Simulation summary

r2SCAN run on WPt8 [I4/mmm], substitutional Pd impurity at the Pt site (PdPt) (next to 10 Pt and 2 W), 1 in 24 finished: DOS within ~0.4 eV of E_F = 0.787 states/eV per atom
PBEsol run on ZrTiO4 [P2/c], (010) surface, 5.1 Å film finished: EA = 4.32 eV